Calculated properties

SrPdSn (space group P-62m) was studied in r2SCAN, where its calculated bandgap energy equals 0.0 eV.